Compound; Space group; System; Theory; Remark; Result
Be3HgTe2S2; #35; -; DFT-HSE06; -; bulk modulus 66 GPa
IrSiTe(010) surface; #14; 9.4 Å thick film; HSEsol; doubtful: it includes the strain energy of another functional's geometry; surface energy 1.69 J/m2
Mo5Ir4Rh intermetallic; #123; (110)-oriented surface, 3.9 Å thick film; DFT-r2SCAN; -; density of states within about 0.2 eV of the Fermi level 0.849 states/eV per atom
K2AlF6 (potassium aluminum fluoride); -; film with its surfaces parallel to the (10-10) planes, film thickness ~10 Å, plane indexed on the ordered lattice, Cs replacing the outermost K atoms; TM; -; work function 6.47 eV
TiV2Si6 (titanium vanadium silicide); #21; -; r²SCAN+D3(BJ)-ATM; -; computed band gap 0.00 eV
BaMgAuAg; R3m; -; DFT-r2SCAN; -; "lattice constant a 4.770 Å; lattice constant c 16.88 Å"
LaRu2In2B (lanthanum ruthenium indium boride); #123; substitutional Ga on the B site, 1-in-4 replacement; MS0; -; density of states within about 0.4 eV of the Fermi level 0.362 states/eV per atom
Ba2PrSbO6; #148; neutral Pr vacancy, periodic cell with 40 atoms; DFT-r2SCAN; doubtful; computed widest gap near the Fermi level 1.210 eV